formula; space group; method; remark; result
Al4TiSnO10; Amm2, orthorhombic; HSE06 hybrid DFT; -; volume 10.5 Å³ per atom
Sn2MoSiO6; R3; r²SCAN+rVV10; without LO-TO splitting; highest zone-center phonon frequency 710 cm⁻¹